Calculated properties

r2SCAN+D3(BJ)-ATM run on thortveitite-type In2Ge2O7, Bi(Ge), 1 out of 6 finished: calculated energy separation between the highest filled and lowest empty states = 0.530 eV
PBEsol run on MnTeMoO6, neutral O vacancy (site 3 of 3) in a sheet, 36-atom cell finished: net spin magnetisation per cell = 20 μB, largest atomic spin magnetic moment = 4.188 μB
PBEsol run on (010)-oriented MnFe4 surface (space group #69), film thickness 5.9 Å (remark: doubtful) finished: mean nearest-neighbour (NN) spacing = 2.395 Å, extent of the slab's atomic coordinates along the surface normal = 3.971 Å, separation of the closest pair of atoms = 2.359 Å
r2SCAN run on NbV2 (space group #227), Ti(Nb), 1 out of 8 finished: substitution energy E_sub = 0.42 eV
SOGGA11 run on V7SiAl4C4 (space group Aem2), far pair (remark: doubtful: it includes the strain energy of another functional's geometry) finished: pair binding energy (negative = bound) = -0.098 eV
vdW-DF run on ScZrTe (space group #129) finished: density of states within about 0.2 eV of the Fermi energy = 0.711 states/eV per atom
r2SCAN run on (100)-oriented Ti8Si surface (space group #139), film thickness 8.6 Å finished: work function = 3.62 eV
HSE06 run on Li2O, film with its surfaces parallel to the (311) planes, about 14 Å thick, with copper in place of the outermost lithium finished: electron affinity χ = 1.02 eV